Calculated properties

SnIrCa (P4/nmm, tetragonal) / r²SCAN+rVV10 / interband ε2 (0.5 eV) 16 / interband ε2 (0.75 eV) 5.0 / interband ε2 (1 eV) 12 / interband ε2 (1.25 eV) 21 / interband ε2 (1.5 eV) 21 / interband ε2 (2 eV) 16
Ir2NbTaLa (I-4m2, tetragonal) / r²SCAN / interband ε2 (0.5 eV) 22 / interband ε2 (0.75 eV) 27 / interband ε2 (1 eV) 20 / interband ε2 (1.25 eV) 20 / interband ε2 (1.5 eV) 18 / interband ε2 (2 eV) 23
Pt4TiMg3 (P4/mmm, tetragonal) / r²SCAN / interband ε2 (3 eV) 12 / interband ε2 (5 eV) 7.8
Sn2PtAc (Cmcm, orthorhombic) / r²SCAN / interband ε2 (3 eV) 14 / interband ε2 (5 eV) 7.5